DFT results

rhombohedral ordered Si₀.₅Ge₂.₅N₄ (R3̄m) by TPSS (remark: doubtful: it includes the strain energy of another functional's geometry) -> alloy formation enthalpy from the Fd3̄m parent compounds Si₃N₄ and Ge₃N₄ 7.001 meV per atom